DFT results

Within r2SCAN, Ti8Fe2ZnCd in I4/mmm (-0.75% uniaxial strain along [001]) is found to have a mean density of states in a window of roughly ±0.4 eV centred on E_F of 0.703 states/eV per atom, a strain energy per atom of 0.256 meV/atom and a uniaxial stress σ (positive in tension) of -0.781 GPa. Within LDA, Mg2KInS4 in I-42m (remark: doubtful) is found to have a hole eff. mass (directional harmonic avg.) of 1.991 m0. Y2In2GaN5 in R-3m was studied in HSE06, where its theoretical direct gap E_g,dir equals 2.383 eV. Within r2SCAN, TaOsP in P-62m is found to have a mean density of states in a window of roughly ±0.2 eV centred on E_F of 0.734 states/eV per atom. Na2AlGaS3Te in P1 was studied in MACE-MPA-0 (machine-learned potential), where its formation enthalpy equals -0.97 eV per atom. Within r²SCANh, In2Si2O7 in C2/m (-0.8% uniaxial strain along [010]) is found to have a theoretical direct gap E_g,dir of 4.589 eV. Sr2Ag2HfSe5 in C2/m was studied in r2SCAN, where its atomic volume equals 25.2 Å³ per atom. Mg3Sc3Au2 in P-62m was studied in r2SCAN, where its formation enthalpy equals -0.49 eV per atom. Within BEEF-vdW, InAsS in P21/m (+0.8% uniaxial strain along [100]) is found to have an atomic volume of 24.6 Å³ per atom. SrGaAlTe4 in P4/nbm was studied in PBEsol, where its bulk modulus B equals 28 GPa. Within PBEsol, YNi2B2 in C2/c is found to have a formation enthalpy of -0.60 eV per atom. Within MACE-MPA-0 (machine-learned potential), Mg2HgZnTe2S2 in Fmm2 is found to have a bulk modulus B of 40 GPa.